Simulation summary

r2SCAN+rVV10 run on CdNiF6 (space group R-3) finished: net magnetization = 0.00 μ_B/atom
PBE0 run on NaPF6 (space group Fm-3m) finished: theoretical Eg^dir = 10.50 eV, mass density = 2.31 g/cc, E_hull (compound itself excluded from the hull) = -128 meV atom⁻¹; vs expt.: density = 2.505 g/cm³ (cubic)
r²SCAN run on MnPd3Te4 (space group P-3m1) finished: cell volume per atom = 22.2 Å³/atom
r2SCAN+U+rVV10 run on TiCl3 (space group C2/m) finished: mass density = 2.66 g/cc; vs expt.: TiCl3 (hexagonal): density = 2.64 g/cm³ (298 K)
r2SCAN, of the electrons alone, at long wavelengths run on NaBC (space group P63/mmc) finished: optical index n = 2.791, n_max − n_min = 1.079
r²SCAN run on SmPdSb2 (space group P4/nmm) finished: formation energy from the elements = -0.92 eV/atom
r2SCAN+rVV10 run on BaSr(CO3)2 (space group R3m) finished: net magnetization = 0.00 μ_B/atom
r²SCAN run on MgHf2Hg3 (space group P4/mmm) finished: formation energy from the elements = -0.12 eV/atom